Simulation summary

1. Ba3ZrTi2O9 (barium zirconium titanium oxide) (Pmm2): GLLB-SC effective mass of electrons 1.09 m₀
2. PbZn3Se2Te2 (Pm): DFT-PBEsol effective mass of electrons 0.34 m₀
3. MoSeTe (P-6m2): PBE+D3(BJ) (remark: doubtful) effective mass of electrons 0.48 m₀
4. NaSbO3 (P4/mbm): DFT-PBEsol effective mass of electrons 0.36 m₀
5. HfTiO4 (Pmmm), +0.75% uniaxial strain along [010]: rSCAN (remark: doubtful) effective mass of electrons 1.05 m₀
6. Mg2AsI (R3m): DFT (LDA) effective mass of electrons 0.13 m₀
7. W2MoO9 (tungsten molybdenum oxide) (Cmmm), sheared by +0.75% between the [100] and [010] axes: DFT-PBE (remark: doubtful) effective mass of electrons 0.23 m₀
8. elpasolite (K2NaAlF6): DFT-PBEsol effective mass of electrons 0.53 m₀
9. K3Mo2O7Br (P63/mmc): TPSS (remark: doubtful) effective mass of electrons 3.51 m₀
10. Hf3TiO8 (I-42m), -1.2% uniaxial strain along [110]: DFT-PBE (remark: doubtful) effective mass of electrons 2.87 m₀
11. La2GaAlS6 (C2/m): DFT-PBE effective mass of electrons 0.43 m₀
12. CdBiS2Cl (Pnma), (100) in-plane biaxial strain of -1%: DFT-PBEsol effective mass of electrons 0.42 m₀
13. YSi2NbO8 (I-4), +1.5% equibiaxial strain in (100), other strain components zero: DFT-PBE (remark: doubtful: the k-points may have missed a band edge, or a crossing of bands) effective mass of electrons 4.53 m₀
14. Ga2AlN3 (gallium aluminum nitride) (Immm), uniaxially strained by +1% along [001], zero transverse strain: DFT-PBEsol (remark: doubtful) effective mass of electrons 0.28 m₀
15. NaInTe2 (sodium indium telluride) (I4/mcm), under 0.5 GPa pressure: DFT-r2SCAN effective mass of electrons 0.25 m₀
16. InScAl2O6 (P21/c): DFT-PBEsol effective mass of electrons 0.37 m₀
17. ordered W0.25Mo0.75S2 (P-6m2), +0.75% [11-20] uniaxial strain: DFT-r2SCAN (remark: doubtful) effective mass of electrons 0.59 m₀
18. beta-tridymite SiO2 (P63/mmc), -1.2% uniaxial strain along [11-20]: DFT-PBEsol effective mass of electrons 0.58 m₀; vs measured: SiO2 (amorphous): electron mass 0.5 m_e (film, tunnelling effective mass, thermally grown thin oxide, Fowler-Nordheim tunnelling)
19. ordered In0.25Al0.5Ga0.25P0.25As0.75 (Pm), +1.5% equibiaxial strain in (001), other strain components zero: DFT-PBE effective mass of electrons 0.06 m₀
20. ordered Sn0.5Si0.5O2 (F-43m): DFT-PBE effective mass of electrons 0.47 m₀
21. BaSrHfSnO6 (P4/n): DFT-PBE effective mass of electrons 0.37 m₀
22. TaNbO5 (tantalum niobium oxide) (P2/m), +1% equibiaxial strain in (100), other strain components zero: DFT-r2SCAN (remark: doubtful) effective mass of electrons 0.72 m₀
23. Sc2AlN3 (scandium aluminum nitride) (C2/m), -3% [100] uniaxial strain: DFT-PBE effective mass of electrons 0.27 m₀
24. ordered SnS1.75Se0.25 (R3m): mBJ effective mass of electrons 0.47 m₀
25. CaHfS3 (calcium hafnium sulfide) (P3m1): DFT-r2SCAN effective mass of electrons 0.95 m₀
26. ordered MoSSe0.75Te0.25 (Pm): DFT-r2SCAN (remark: doubtful) effective mass of electrons 0.72 m₀
27. CdSn3O4 (cadmium tin oxide) (P4mm): PBE+D3 effective mass of electrons 0.93 m₀
28. MgZnSnSe4 (magnesium zinc tin selenide) (Aem2): DFT-PBEsol effective mass of electrons 0.16 m₀
29. KLiMoO4 (potassium lithium molybdenum oxide) (Cm): DFT-PBE effective mass of electrons 2.92 m₀
30. ordered MgS0.75Te0.25 (Pm), uniaxially strained by +2.25% along [010], zero transverse strain: DFT-PBEsol effective mass of electrons 0.23 m₀
31. AlB5N6 (R32), (0001) in-plane biaxial strain of -1%: GFN1-xTB (tight binding) effective mass of electrons 1.22 m₀
32. MoSSe, sheet: DFT-PBEsol (remark: doubtful) effective mass of electrons 0.52 m₀